1. POI3 in Pmn21, +1.5% uniaxial strain along [001]: PBEsol+D3 (remark: doubtful: it relaxed to a cell whose proportions differ from the given one's by over 8%) uniaxial normal stress (compression negative) 0.127 GPa
2. orthorhombic CaVO3 in Pnma: PBEsol DOS near E$_{F}$ (about ±0.4 eV) 0.369 states/eV per atom, spin polarization ratio near the Fermi energy 12.99 %, largest local spin magnetic moment μ$_{spin}$ 0.187 Bohr magnetons
3. MnNbS4 in P2/m, on the lattice of NbWS4: rev-vdW-DF2 net magnetic moment μ 0.35 μ_B/atom
4. Pb2Cd2SnSe5 in P-1, at 2 GPa: SG4 electron band mass 0.30 m₀
5. Ni1 O2 Sb1 in C222$_{1}$, spins alternating (001) planes: HSE06 largest local spin magnetic moment μ$_{spin}$ 1.010 Bohr magnetons
6. Zr$_{2}$Ti$_{2}$Hg intermetallic in Cmmm: LDA (VWN) DOS near E$_{F}$ (about ±0.2 eV) 1.239 states/eV per atom
7. CdSnS in P3m1, +2.4% biaxial strain in the (0001) plane, other dimensions held: CHGNet 0.3.0 (machine-learned potential) energy relative to the unstrained structure 5.464 meV atom⁻¹, average in-plane normal stress (+ tensile, − compressive) 1.433 GPa
8. F2 Pt1 S1 Se5 in P1: rev-vdW-DF2 average volume per atom 21.8 Å³ per atom
9. TaNiGa intermetallic in Cmcm, -3% biaxial strain in the (010) plane: r2SCAN DOS near E$_{F}$ (about ±0.2 eV) 0.442 states/eV per atom, average in-plane normal stress (+ tensile, − compressive) -6.222 GPa
10. magnesium scandium germanide (MgSc$_{2}$Ge$_{2}$) in P4/mbm: PET-MAD-S 1.6 (machine-learned potential) frequency of the lowest Γ-point optical mode (negative values denote imaginary frequencies) 128.8 cm-1
11. cadmium nitride (CdN$_{6}$) in P2$_{1}$/c: PBEsol+D3 computed E$_{gap}$ 2.89 eV
12. InScZnO4 in R3m, +2% biaxial strain in the (0001) plane: WC hole conductivity effective mass (directional harmonic mean) 0.665 m₀, energy relative to the unstrained structure 8.918 meV atom⁻¹, average in-plane normal stress (+ tensile, − compressive) 5.543 GPa
13. ordered Li$_{4}$Sn$_{0.5}$Si$_{0.5}$O$_{4}$ in Amm2: MACE-MPA-0 (machine-learned potential) (remark: without LO-TO splitting) top zone-centre optical mode 830 cm-1
14. Pt1 Se2 Ta1 Te2 in P-3m1: rVV10 (remark: without LO-TO splitting) top zone-centre optical mode 215 cm-1
15. scandium silver vanadium selenide (Sc$_{3}$Ag$_{3}$VSe$_{8}$) in R-3m: PBEsol average volume per atom 21.7 Å³ per atom
16. ordered Cd$_{0.5}$Zn$_{0.5}$GeAs$_{2}$ in I-4, +1.6% uniaxial strain along [001]: optPBE-vdW average volume per atom 25.5 Å³ per atom
17. AlHf2NbO8 in I-4m2, -2.4% biaxial strain in the (001) plane: HSE06 computed minimum direct band gap 4.031 eV, median optical excitation energy 10.42 eV, energy relative to the unstrained structure 18.02 meV atom⁻¹, average in-plane normal stress (+ tensile, − compressive) -10.00 GPa
18. ScTa$_{2}$In$_{4}$ intermetallic in I4/mmm: HSE06 (remark: without LO-TO splitting) top zone-centre optical mode 208 cm-1
19. C3 Se2 in Cmce: rev-vdW-DF2 average volume per atom 22.3 Å³ per atom
20. Au2SnBi in P-6m2, P-6m2 order with 50% unlike pairs: r2SCAN density ρ 12.25 g/cm3, average nearest-neighbor distance ⟨d$_{NN}$⟩ 2.863 Å, unit-cell parameter a 4.478 Å, c-axis lattice parameter 22.54 Å
21. strontium cobalt niobium oxide (Sr$_{2}$CoNbO$_{6}$) in Fm-3m: LDA (remark: without LO-TO splitting) top zone-centre optical mode 856 cm-1
22. Co4 N12 P6 S1 in I-43m: PET-OMat-S (machine-learned potential) (remark: not the ground state) formation energy -0.29 eV atom⁻¹
23. Ga2In4P5As in P3m1: HSE06 computed minimum direct band gap 0.941 eV
24. Au2 Cd1 Se3 Si1 Te1 in Cm: PBEsol+U average volume per atom 25.6 Å³ per atom